Simulation summary

Calculations on interstitial oxygen in low-density amorphous InGaZnO4 (5.24 g/cm³) (at a site where it rests at charge 0 as a peroxide ion, with O bonded to Ga at 1.91 Å, Ga at 1.95 Å, and O bonded to In at 2.17 Å) with DD-PBE0 (remark: a learned potential made the glass; not checked against measurements, and a related check on crystals missed; one site in one model) yield a charge-state transition level (0/2−) under the CBM of 1.50 eV and a charge-state transition level (0/2−) referenced to the VBM of 2.34 eV.